Computed values

Crystal, Symmetry, Functional, Result, lab value
cubic AgAl5S8, F-43m, hybrid DFT (HSE06), calculated VBM–CBM gap 2.40 eV, -
Li5Sn, P6/mmm, DFT (PBE), E_f -0.29 eV/atom, -
monoclinic Li7Sn3, P2_1/m, DFT (PBE), E_f -0.40 eV/atom, -
TlAgHg2S4, I-4, r2SCAN+rVV10, ρ_calc 6.87 g/cm^3; cohesive energy Ec 2.61 eV/atom; total DOS at the Fermi energy 0.005 per eV per atom, -
CsTcP, P4/nmm, DFT (r2SCAN), calculated VBM–CBM gap 0.00 eV, -
Mg2HgAs2, P3m1, r2SCAN+rVV10, ρ_calc 6.17 g/cm^3; signed distance to the hull of all other phases (positive above) 96 meV per atom; cohesive energy Ec 2.53 eV/atom, -
monoclinic BaPbFe2O5, C2, DFT (r2SCAN), max. atomic moment 3.49 μ_B; μ_0M_s 0.00 T; FM stabilisation energy against the most favourable competing order -355 meV per magnetic atom, -
tetragonal Nb5Te4, I4/m, DFT (r2SCAN), net magnetization 0.00 μB per atom, -
tetragonal ordered BaTe0.8Se0.2, I4/m, r2SCAN+rVV10, ρ_calc 5.08 g/cm^3; signed distance to the hull of all other phases (positive above) 12 meV per atom; cohesive energy Ec 4.54 eV/atom, -
cubic lead manganite, Fd-3m, r2SCAN+rVV10, E_f -1.66 eV/atom, -
hexagonal MoOs3, P6_3/mmc, DFT (r2SCAN), E_f -0.05 eV/atom, -
KAg2BS3, P2/c, r2SCAN+rVV10, net magnetization 0.00 μB per atom, -
orthorhombic KCuVSe3, Cmcm, DFT (r2SCAN), ρ_calc 4.76 g/cm^3; signed distance to the hull of all other phases (positive above) 75 meV per atom; cohesive energy Ec 3.71 eV/atom; total DOS at the Fermi energy 0.63 per eV per atom, -
rhombohedral FeVO3, R3c, DFT (r2SCAN), cell volume per atom 9.9 Å^3/atom, -
orthorhombic cadmium sulfate, Cmcm, DFT (r2SCAN), ρ_calc 4.39 g/cm^3; signed distance to the hull of all other phases (positive above) -92 meV per atom; cohesive energy Ec 4.10 eV/atom, CdSO4 (Pmn21): density = 4.691 g/cm³ (given as specific gravity)
MnFe2GeO6, R-3, r2SCAN+U, cell volume per atom 10.3 Å^3/atom, -
tetragonal Mn2PtGe, P4/mmm, DFT (r2SCAN), ρ_calc 10.61 g/cm^3; cohesive energy Ec 4.43 eV/atom; total DOS at the Fermi energy 0.439 per eV per atom, -
orthorhombic KCuSc2S4, Cmcm, DFT (r2SCAN), E_f -1.76 eV/atom, -
rhombohedral Ba4Se3Cl2, R-3m, G0W0 with the Bethe-Salpeter equation (from r2SCAN), lowest direct excitonic transition energy from G₀W₀ and the Bethe–Salpeter equation 3.88 eV; calculated excitonic binding energy entering the optical bandgap 0.51 eV, -
CoTiVS4, P-1, DFT (r2SCAN), E_f -1.20 eV/atom, -
orthorhombic CsCu2NbSe4, Ama2, DFT (PBE), net magnetization 0.00 μB per atom, -
orthorhombic Sr4FeO5, Immm, r2SCAN+rVV10, E_f -2.74 eV/atom, -
NaBrF4, I4/mcm, DFT (PBE), elastic shear modulus 9.6 GPa; elastic modulus (E) 25 GPa, -
rhombohedral CsBrF2, R-3m, hybrid DFT (HSE06), calculated VBM–CBM gap 4.80 eV, -